Computed values

hafnium titanium bismuth arsenide HfTiBiAs (P-6m2); r2SCAN meta-GGA; mean Bader atomic volume of hafnium 15.2 Å3; mean Bader atomic volume of titanium 11.5 Å3; mean Bader atomic volume of bismuth 32.4 Å3; mean Bader atomic volume of arsenic 25.5 Å3
manganese chromium iodide MnCrI4 (C2/m); r²SCAN+U+rVV10; electron occupation of the 3d subshell per manganese atom 5.2; occupied Mn 3d band center relative to the valence band maximum -4.94 eV; electron occupation of the 3d subshell per chromium atom 4.7; occupied Cr 3d band center relative to the valence band maximum -2.38 eV; electron occupation of the 5p subshell per iodine atom 5.4; occupied I 5p band center relative to the valence band maximum -3.13 eV